* ordered Hf$_{0.5}$Ti$_{0.5}$Br$_{3}$ in Fm$\bar{3}$m: DFT-r2SCAN (remark: not the ground state) bulk modulus B$_{0}$ 34 GPa
* ordered Cd$_{0.75}$Zn$_{0.25}$S$_{0.75}$Se$_{0.25}$ in P4/mmm: SOGGA DOS within ~0.2 eV of E$_{F}$ 0.198 states/eV per atom